According to TM, the (100) surface of In2Al3P2As3 (C2) (13.6 Å film) has a CBM depth below vacuum of 3.43 eV.